compound  space group  system  functional  result
PdNi2Zn3 intermetallic  -  thin film exposing the (110) face, t ≈ 8 Å, outermost Ni atoms replaced with Mn  r2SCAN  spin polarization near EF -15.19 %; maximum spin magnetic moment on a single atom 4.098 Bohr magnetons
RaSr2F6 (radium strontium fluoride)  I4/mmm  (100) face, 6.3 Å slab  PBEsol  ionisation energy 6.16 eV
HNiOCl (010) surface  R3m  9.7 Å slab  HSE06  electron affinity 3.61 eV
V4W5  C2/m  (010) surface, 6.5 Å film  HSE06  calculated energy band gap 0.00 eV